Computed values

| Crystal | System | Functional | Remark | Isotropic P-31 hyperfine parameter of the atom with the largest spin population, charge +1 [MHz] |
|---|---|---|---|---|
| P replacing Si at a Si dangling bond with two C and one N back bonds near the 4H-SiC(11-20)/nitrided SiO2 interface | 0.7 Å from interface 1, 4H-SiC side | HSE06 hybrid DFT | one site in one model; this method missed its lab check | 1152.8 |
| P on In's site near the interface of Al2O3 on In-terminated InP(001) | 0.4 Å into the InP from interface 1, the upper cation-terminated (001) face of InP against Al2O3, at a site bonded to 3 O + 2 P | HSE06 hybrid DFT | one site in one model; this method missed its lab check | 1803.2 |
| P on Si's site with added H near the interface of HfO2/SiO2 on Si0.75Ge0.25(001) strained to Si | 7.3 Å into the Si0.75Ge0.25 from interface 1, the upper (001) face of Si0.75Ge0.25 against SiO2 | HSE06 hybrid DFT | one site in one model; this method missed its lab check | 355.5 |